transition state for inward diffusion of N at NiSi(111) with mixed Ni/Si termination, axes b < a < c, the most weakly bound atom of an adsorbed layer of 5.2 N atoms/nm² (4 per cell), with the others left on the surface, between its most stable site on the surface and that up to 2.15 Å deep / rev-vdW-DF2 (remark: the layer reconstructs the surface, and other reconstructions may be lower) / N local-mode frequency, lower of two normal to the migration path, host frozen: 531 cm-1 / N vib. freq. (fixed host, higher of 2 modes ⊥ to path): 883 cm-1
subsurface N interstitial in Mo(110), nitrogen overlayer of 5.3 atoms/nm² (3 per cell), most loosely bound atom at its most stable interstitial site within a depth of 2.15 Å, others left adsorbed / rev-vdW-DF2 / vibrational wavenumber of N in the frozen host (lowest of its three modes): 425 cm-1 / ν<sub>mid</sub>(N) (middle of 3 modes, fixed host): 544 cm-1 / vibrational wavenumber of N in the frozen host (highest of its three modes): 693 cm-1
N(ads) on the Al-terminated (100) face of RuAl, N coverage 1.4 atoms/nm², lowest-energy site / rev-vdW-DF2 / vibrational wavenumber of N in the frozen host (lowest of its three modes): 352 cm-1 / ν<sub>mid</sub>(N) (middle of 3 modes, fixed host): 353 cm-1 / vibrational wavenumber of N in the frozen host (highest of its three modes): 418 cm-1
added nitrogen atom in amorphous Ta<sub>36</sub>Si<sub>14</sub>N<sub>50</sub>, in one cell, at the most stable site, with nearby atoms Si 1.72, Ta 2.01, Ta 2.08, Ta 2.21 Å away / DFT-r2SCAN (remark: a learned potential made the glass) / vibrational frequency ν<sub>min</sub> of N (lowest of 3 modes, fixed host): 458 cm-1 / ν<sub>2</sub> of N (fixed host, ν<sub>1</sub> ≤ ν<sub>2</sub> ≤ ν<sub>3</sub>): 609 cm-1 / vibrational frequency ν<sub>max</sub> of N (highest of 3 modes, fixed host): 865 cm-1
added nitrogen atom in amorphous TaN, in one cell, at the most stable site, with nearby atoms Ta 2.05, Ta 2.07, Ta 2.16, Ta 2.22, Ta 2.34 Å away / DFT-r2SCAN (remark: a most stable site has a host atom moved to another place, and a lower one may have been missed; a learned potential made the glass) / vibrational frequency ν<sub>min</sub> of N (lowest of 3 modes, fixed host): 495 cm-1 / ν<sub>2</sub> of N (fixed host, ν<sub>1</sub> ≤ ν<sub>2</sub> ≤ ν<sub>3</sub>): 540 cm-1 / vibrational frequency ν<sub>max</sub> of N (highest of 3 modes, fixed host): 603 cm-1
the transition state for diffusion of N into the Al/Sc-terminated Al3Sc(111) surface, the most weakly bound atom of an adsorbed layer of 4.6 N atoms/nm² (4 per cell), with the others left on the surface, between its most stable site up to 2.15 Å deep and that 2.15 to 4.3 Å deep / rev-vdW-DF2 / N local-mode frequency, lower of two normal to the migration path, host frozen: 321 cm-1 / N vib. freq. (fixed host, higher of 2 modes ⊥ to path): 727 cm-1
added nitrogen atom in amorphous MoN, highest transition state along the easiest infinite diffusion path in a single cell, Mo neighbor distances 1.86/2.03/2.26 Å / DFT-r2SCAN (remark: a learned potential made the glass; no mode is imaginary here, as the unstable one also moves the host) / vibrational frequency ν<sub>min</sub> of N (lowest of 3 modes, fixed host): 148 cm-1 / ν<sub>2</sub> of N (fixed host, ν<sub>1</sub> ≤ ν<sub>2</sub> ≤ ν<sub>3</sub>): 480 cm-1 / vibrational frequency ν<sub>max</sub> of N (highest of 3 modes, fixed host): 732 cm-1
N in-diffusion saddle point at the (100)-oriented Cu surface, 1.7 N/nm², most stable surface site ↔ most stable subsurface site within the top 2.15 Å / rev-vdW-DF2 / N local-mode frequency, lower of two normal to the migration path, host frozen: 458 cm-1 / N vib. freq. (fixed host, higher of 2 modes ⊥ to path): 499 cm-1